First-principles data

Calculations on Hf$_3$Fe (Cmcm, #63) ((001) plane strained biaxially by +3%, remaining dimensions unchanged) with PBEsol yield a density of states N(E) averaged over approximately E$_F$ ± 0.2 eV of 1.175 states/eV per atom, a strain energy E$_s$ of 27.85 meV/atom and an avg. in-plane stress (+ = tension) of 7.423 GPa.